First-principles data

Crystal, Symmetry, Method, Enthalpy of formation [eV per atom]
Zr4Ti2VBi, Amm2, HSE06, 0.0
beta-MoGe2, I4/mmm, PET-OMAD-S (machine-learned potential), -0.2